According to ωB97M-V//ωB97X-D3(BJ), the gas-phase dissociation BBr3(NCMe) → BBr2(NCMe) + Br (NCMe: acetonitrile) (remark: not checked against measurements) has a bond dissociation energy at 0 K of 2.89 eV.